{"formula": "Sr5Ge2Si", "sg": "I4/mcm", "xc": "HSE03", "DOS within ~0.4 eV of EF [states/eV per atom]": 0.390}
{"formula": "Ru2ZrSc", "sg": "Fm-3m", "case": "neutral V_{Zr} center, 32-atom cell", "xc": "PBEsol+DMFT", "highest long-lived on-site d-electron moment in the paramagnetic (PM) phase [Bohr magnetons]": 0.104, "max. instantaneous d moment [Bohr magnetons]": 1.452}